First-principles data

hydroxylated (-111) surface of monoclinic HfO$_{2}$ with 2.3 terminal and 2.3 bridging OH groups per nm², surface Hf atom (bonded to 6 O, and to N of the adsorbate; 1.5 Å below the adsorbate-free surface's top heavy atom; one of 2 alike) beside intact adsorbed SiH2(NHtBu)2, coverage 0.76 per nm²
functional: HSE06 ΔSCF on r²SCAN+rVV10 geometries
remark: its lab check passed, but had no case like this; less sure for a transition metal in a compound
core-level Hf 4f7/2 binding-energy shift (relative to the substrate's own line): -0.04 eV

β-Si$_{3}$N$_{4}$(0001) slab terminated by 6.0 NH$_{2}$ and 6.0 NH per square nanometer of surface, Hf atom (in H4HfN2; bonded to 2 N, and to 4 N of the surface) of the adsorbed product of the step N-H* + N-Hf(NH2)3* → (N)2Hf(NH2)2* + NH3 (earlier: HfCl4 binds at N-H and loses Cl as HCl, then NH3 replaces the grafted group's Cl with NH2, releasing HCl (three times)), coverage 0.67 per nm²
functional: r²SCAN ΔSCF on r²SCAN+rVV10 geometries
remark: not checked against measurements; the product may have lower forms; less sure for a transition metal in a compound
core-level Hf 4f7/2 binding-energy shift (relative to Hf bonded to 4 Cl in gaseous HfCl4): -4.86 eV
initial-state part of the Hf 4f7/2 shift (relative to Hf bonded to 4 Cl in gaseous HfCl4): -3.71 eV
final-state (screening) part of the Hf 4f7/2 shift (relative to Hf bonded to 4 Cl in gaseous HfCl4): -1.15 eV

(101)-oriented α-cristobalite SiO$_{2}$ with a single-silanol surface concentration of 4.9 × 10¹⁴ cm⁻², Hf atom (in Br3Hf; bonded to 3 Br, and to 2 O of the surface) of the adsorbed product of the step O-H* + HfBr4 → O-HfBr3* + HBr, coverage 0.61 per nm²
functional: PBEsol ΔSCF on r²SCAN+rVV10 geometries
remark: not checked against measurements; the product may have lower forms; less sure for a transition metal in a compound
core-level Hf 4f7/2 binding-energy shift (relative to Hf bonded to 4 Br in gaseous HfBr4): -0.81 eV